Calculated properties

At the DFT-HSE06 level, C on O's site next to Ti on Ga's site in beta-Ga2O3 (space group C2/m) (in its lowest form at each charge) (remark: the pair may not be bound; not checked against measurements) shows an E_f(strained) − E_f(unstrained) for q = +3 at E_F = E_VBM, hydrostatic ΔV/V_0 = -1.5% of 146 meV, an E_f(strained) − E_f(unstrained) for q = +3 at E_F = E_VBM, hydrostatic ΔV/V_0 = +1.5% of -153 meV, an E_form(ε_biax = -2%) − E_form(ε_biax = 0), (001) plane, q = +3, E_F = E_V of 94 meV, an E_form(ε_biax = +2%) − E_form(ε_biax = 0), (001) plane, q = +3, E_F = E_V of 164 meV, a formation energy change ΔE_form at the VBM for defect charge +3 (uniaxial stress ∥ [100], -1% strain) of -56 meV and a formation energy change ΔE_form at the VBM for defect charge +3 (uniaxial stress ∥ [100], +1% strain) of 62 meV.
At the PBEsol on HSE06 geometries level, a Fe_i center in diamond cubic Si (charge 0, spin 1, about Td symmetry, nucleus: Si with 4 Si at 2.34 to 2.38 Å and 1 Fe at 2.40 Å, 2.4 Å from the atom with the most spin, mean of 4 alike) (remark: the isotropic part lacks core polarization) shows an isotropic hyperfine constant a(²⁹Si) of 3.70 MHz and a ²⁹Si dipolar hyperfine coupling T (A∥ = a_iso + 2T) of 2.20 MHz.
According to r2SCAN+rVV10, wurtzite AlN doped with 8.33% B on the cation sites ((0001) film at -1% biaxial strain, one quasi-random Al44B4N48 cell) has a cell volume per cation of 19.62 Å^3, a c/a ratio of 1.628, an internal parameter u averaged over the cell of 0.3791 and a mean in-plane stress (tensile positive) of -5.3 GPa.
According to r2SCAN+rVV10, a cluster of 2 iridium atoms on the ruthenium (0001) surface with a quarter monolayer of oxygen ordered (2×2) in hcp hollow sites (lowest form found, including any reaction with the surface) (remark: it reacts with the surface, and a lower structure may well be missing; the slab's magnetism may be an artefact) has a closest Ir···Ir contact within the cluster of 2.45 Å, a nearest-neighbour distance to surface O of 1.92 Å, a sum of the Bader charges of the cluster atoms of 0.34 e, a cluster net spin magnetic moment from Hirshfeld analysis of 0.0 Bohr magnetons and a metal–support adhesion energy of the whole cluster, with the free cluster held in its adsorbed shape (positive if bound) of 8.07 eV.